[r²SCAN+rVV10] Nb4P2S21 (space group C2): magnetic moment per atom = 0.00 Bohr magnetons per atom